crystal  symmetry  theory  result
Nd2RhAg  P21/m  DFT-r2SCAN  shear modulus 17 GPa; Young's modulus 48 GPa
tetragonal HfSiO$_{4}$  I4$_{1}$/amd, tetragonal  Boltzmann equation in r²SCAN  fraction of the phonon thermal conductivity carried by interband tunneling at 600 K (r2SCAN BTE) 5.00 %; κ$_{L}$ anisotropy (max/min) at 600 K from the r²SCAN phonon BTE 1.14; r2SCAN BTE phonon thermal conductivity κ$_{ph}$ in the direction of poorest heat conduction at 600 K 9.06 W/m-K; r2SCAN Boltzmann-equation mean phonon linewidth relative to frequency at 600 K 2.10 %; r²SCAN-calculated mean κ$_{ph}$ at 600 K 9.5 W/m-K
monoclinic Ga$_{4}$V$_{2}$O$_{9}$  C2/c, monoclinic  r²SCAN+U  Debye velocity v$_{D}$ 4.44 km s⁻¹; maximum sound velocity over all directions 8.30 km s⁻¹; minimum acoustic velocity v$_{min}$ over all propagation directions 3.56 km s⁻¹; polycrystalline specific acoustic impedance ρv_L 45.6 MRayl; κ$_{min}$ (Cahill, 300 K) 1.43 W/m-K
(10-14)-oriented rhombohedral KInO$_{2}$ surface  R-3m, rhombohedral  r²SCAN+rVV10  ionisation energy 4.56 eV
Li2SrAg2Sb2  R-3m  DFT-r2SCAN  formation energy -0.68 eV atom⁻¹
orthorhombic MnAlSbO$_{5}$  Pbam, orthorhombic  r²SCAN+U  formation energy -2.13 eV atom⁻¹
Cu2ZnSiSe2S2  C2  Boltzmann equation in the hybrid HSE06  wave-like tunneling fraction of κ$_{L}$ at 300 K from the Boltzmann transport equation with HSE06 2.00 %; ratio of largest to smallest principal lattice thermal conductivity at 300 K from the phonon Boltzmann equation at the HSE06 level 1.08; lowest directional lattice thermal conductivity at 300 K from the Boltzmann transport equation with HSE06 4.73 W/m-K; average phonon linewidth as a percentage of frequency at 300 K from a BTE calculation at the HSE06 level 2.64 %; orientation-averaged phonon thermal conductivity at 300 K calculated with the HSE06 hybrid functional 4.9 W/m-K
(10-1)-oriented monoclinic TeSe$_{4}$I surface  C2/m, monoclinic  r²SCAN+rVV10  γ$_{surf}$ 0.20 J/m^2